Computed values

| Crystal | Case | Theory | Remark | Result |
|---|---|---|---|---|
| Cl-passivated Si(001)-(2×1) with +1.5% biaxial in-plane strain | reaction SiH4(g) + Cl* → H* + SiH3Cl(g) (exchange with a surface group; the two bonds swap partners) at a surface Si atom, 2.44 nm² cell | r2SCAN+rVV10 | - | H-Si distance at the transition state (a bond that the reaction forms) 1.62 Å; Si-Cl distance at the transition state (a bond that the reaction forms) 2.48 Å; H-Si distance at the transition state (a bond that the reaction breaks) 1.70 Å; Si-Cl distance at the transition state (a bond that the reaction breaks) 2.45 Å; lower bound on the transition state's imaginary frequency 314 cm-1 |
| otherwise clean Si(001)-2×1 with one C atom in the nearest top site of the same kind that isn't bonded to the site | reaction SiH2Cl* → SiHCl* + H* (decomposition of an adsorbed fragment; the group's H moves to a surface Si atom that is three or more bonds from its site, and its Si atom bonds to a surface C atom that is two bonds from its site) at the two atoms of one dimer (Si-SiH2Cl and Si-Cl), 2.36 nm² cell | r2SCAN+rVV10 | the reference surface relaxed to a lower form | H-Si distance at the transition state (a bond that the reaction forms) 1.64 Å; Si-C distance at the transition state (a bond that the reaction forms) 3.12 Å; Si-H distance at the transition state (a bond that the reaction breaks) 1.85 Å; lower bound on the transition state's imaginary frequency 396 cm-1 |